Computed values

Crystal; Space group; Case; Theory; Remark; Electron effective mass m* [m₀]
ScSbI6; R3; -; vdW-DF-cx; -; 2.22
Mo4S5Se3; P3m1; +2.4% biaxial strain in the (0001) plane; SCAN; doubtful: the gap is so narrow that the bands may be inverted; 0.70
GaAlS3; Cm; -; WC; -; 0.59
WMo3Te8; Imm2; +3% shear strain between [001] and [010]; rev-vdW-DF2; doubtful: the k-points may have missed a band edge, or a crossing of bands; 0.48